{"compound": "amorphous SiO2 with a surface OH concentration of 4.1 per nm²", "system": "reaction O-H* + SiMe3(NC4H8) → O-SiMe3* + pyrrolidine (first ligand exchange), 1.45 nm² simulation cell", "method": "r2SCAN+rVV10", "remark": "one patch of a glass that a learned potential made; the saddle covers only part of the step", "zero-point correction to the activation barrier (from an intermediate) [eV]": 0.03, "zero-point vibrational contribution to the energy of the activated complex, relative to the separated reactants [eV]": 0.04}
{"compound": "mono-H-terminated Si(100)-(2×1) (one H bonded to each dimer atom)", "system": "etch step (*Si)2(*SiH)SnF + HF(g) + H2O(g) → (*Si)(*SiH)SnF2 + *SiH + H2O(g) (HF breaking the Sn-Si back bond, with H2O as the proton's relay; Sn in place of the reacting Si atom), in-plane supercell area: 1.18 nm2", "method": "r2SCAN+rVV10", "ZPE(TS) − ZPE(adsorbed state) [eV]": -0.15, "zero-point contribution to the energy of the transition state above the separated reactants [eV]": 0.02, "ΔZPE of co-adsorption of both reactants, pre-reaction [eV]": 0.17, "zero-point vibrational energy correction to the overall reaction energy, separated reactants to separated products [eV]": 0.00}